GaKSe2 (space group C2/c, No. 15) by PET-OMat-S+D3(BJ) (machine-learned potential) -> Hill-averaged shear modulus GH 8.94 GPa, aggregate Young's modulus Y (VRH) 23.36 GPa, Poisson's ratio (Voigt–Reuss–Hill average) 0.307, polycrystalline longitudinal elastic wave velocity vl 2.887 km s⁻¹, transverse elastic wave velocity in the polycrystal 1.524 km s⁻¹, elastic Debye temperature θD 165.5 K
Ga2NiSc6 (space group P-62m, No. 189), neutral Ga antisite on the Sc site (13-fold site), 27-atom cell by r2SCAN meta-GGA (remark: doubtful) -> net μ_spin per cell 8.389 μ_B
Ba3Ga2 (space group P4/mbm, No. 127), neutral Ba vacancy (15-fold site), 40-atom cell by r2SCAN meta-GGA -> average displacement of first-nearest-neighbor atoms away from the defect site -0.049 Å, maximum displacement of a host atom from its unrelaxed position 0.522 Å
Ba2LaO6Ta (space group R-3, No. 148), Ca incorporated on the Ba sublattice, 1 in 8 by HSE06 hybrid DFT -> calculated largest energy gap near the Fermi level 5.247 eV, calculated electronic gap between occupied and empty levels 5.247 eV